Q: What does r²SCAN and r²SCAN+rVV10 give for Cd4SeS3 (R3m) (remark: signs depend on the cell's orientation)?
A: The linear electro-optic coefficient r33 is -3.90 pm/V, the linear electro-optic coefficient r22 is -2.67 pm/V, the linear electro-optic coefficient r13 is 1.71 pm/V and the linear electro-optic coefficient r51 is 1.70 pm/V.

Q: What does r²SCAN+rVV10 give for Ba3MnUS6 (R-3c) (at 600 K)?
A: The lattice contribution to the thermal conductivity parallel to a is 0.95 W/m·K, the lattice thermal conductivity κ_l in the b direction is 0.95 W/m·K and the c-axis lattice thermal conductivity is 1.3 W/m·K.

Task: estimate the r²SCAN+rVV10 result for 2H-NbSe2 (P63/mmc).
Answer: root-mean-square displacement of niobium along the c axis at 298 K 0.089 Å, rms thermal displacement of Nb atoms normal to the c axis at 298 K 0.071 Å, root-mean-square displacement of selenium along the c axis at 298 K 0.084 Å and rms thermal displacement of Se atoms normal to the c axis at 298 K 0.083 Å

Task: estimate the r2SCAN meta-GGA result for Ba3 Na1 Nb1 O6 (#167).
Answer: vibrational Helmholtz energy A_vib at 50 K 48 meV/atom, vibrational Helmholtz energy A_vib at 100 K 45 meV/atom, vibrational Helmholtz energy A_vib at 200 K 31 meV/atom, vibrational Helmholtz energy A_vib at 298 K 8 meV/atom, vibrational Helmholtz energy A_vib at 600 K -103 meV/atom and vibrational Helmholtz energy A_vib at 1000 K -307 meV/atom

Q: What does r2SCAN meta-GGA give for La2O2Se (P63/mmc) (at 600 K)?
A: The median mean free path (MFP) of heat-conducting phonons is 18 nm, the median phonon group velocity (heat-carrying modes) is 2.5 km/s and the median relaxation time τ of the heat carriers is 6.8 ps.

Q: What does HSE06 + spin-orbit coupling give for negative charge carriers (e⁻) in Ga1 Nb2 Rh2 Sb1 (#122)?
A: The thermopower at 600 K for a doping level of 1e+18 cm⁻³ is -537 μV K⁻¹, the thermopower at 600 K for a doping level of 1e+19 cm⁻³ is -342 μV K⁻¹, the thermopower at 600 K for a doping level of 1e+20 cm⁻³ is -163 μV K⁻¹ and the thermopower at 600 K for a doping level of 1e+21 cm⁻³ is -43 μV K⁻¹.

Q: What does r2SCAN meta-GGA give for Ce1 O1 P1 Ru1 (#129)?
A: The Ru–P nearest-neighbor distance is 2.31 Å and the Ce–O nearest-neighbor distance is 2.34 Å.

Task: estimate the r2SCAN meta-GGA result for Ca2ScGaS5 (Cmc21).
Answer: n (E ∥ a) 2.451, refractive index n_b (E ∥ b) 2.368 and index of refraction for c-polarized light 2.379

Q: What does r²SCAN + spin-orbit coupling give for negative charge carriers (e⁻) in Cl4 Sr1 Zn1 (#88)?
A: The thermopower at 600 K for a doping level of 1e+18 cm⁻³ is -537 μV K⁻¹, the thermopower at 600 K for a doping level of 1e+19 cm⁻³ is -346 μV K⁻¹, the thermopower at 600 K for a doping level of 1e+20 cm⁻³ is -199 μV K⁻¹ and the thermopower at 600 K for a doping level of 1e+21 cm⁻³ is -95 μV K⁻¹.

Task: estimate the r²SCAN + spin-orbit coupling result for Nd1 Se2 Tl1 (#166).
Answer: undoped thermopower S at 900 K with relaxation time inversely proportional to the DOS 734 μV K⁻¹

Q: What does r2SCAN meta-GGA give for LaTiTaO6 (Pna21)?
A: The C44 is 104 GPa, the C55 is 71.2 GPa and the C66 is 93.8 GPa.

Task: estimate the PBEsol + spin-orbit coupling result for Au1 Ba1 Sn3 (#107).
Answer: Drude plasma energy 4.3 eV, RMS Fermi speed 0.89 ×10⁶ m/s, density of states at the Fermi level for both spins 0.25 per eV per atom, λ_e-ph 0.33, transport electron-phonon coupling constant 0.33 and phonon energy at which the cumulative transport electron-phonon coupling reaches half its total 8.1 meV